DFT results

| compound | symmetry | method | ΔHf [eV atom⁻¹] |
|---|---|---|---|
| AlPt3Y2Si4 | P-4m2 | DFT-r2SCAN | -1.07 |
| RhZr6Br15 | Im-3m | r2SCAN+rVV10 | -1.55 |
| Pu2Rb2Br7 | Cmmm | r2SCAN+rVV10 | -1.94 |
| InRu5Zr2B2 | P4/mbm | DFT-r2SCAN | -0.58 |
| FeCo3Se4 | Cm | DFT-r2SCAN | -0.30 |
| Ta2NiZn2O8 | C2/c | r2SCAN+U | -2.45 |
| ZnRhNiHf | F-43m | DFT-r2SCAN | -0.60 |
| Na2BaMnCl8 | P2/m | r2SCAN+U+rVV10 | -1.78 |
| vacancy-ordered double perovskite rubidium hexabromotellurate | Fm-3m | r2SCAN+rVV10 | -1.19 |
| PbCsAsBr6 | P312 | r2SCAN+rVV10 | -0.97 |
| ZnCuAg2F6 | P21/c | r2SCAN+U | -1.82 |
| ThRb2S3 | C2/m | r2SCAN+rVV10 | -1.95 |
| PuZnTlS3 | Cmcm | r2SCAN+rVV10 | -1.28 |
| WSc2Si2 | P4/mbm | DFT-r2SCAN | -0.61 |
| Zn3Ni12Cr | P4/mmm | DFT-r2SCAN | -0.08 |
| GaV6Si | Pm-3 | DFT-r2SCAN | -0.37 |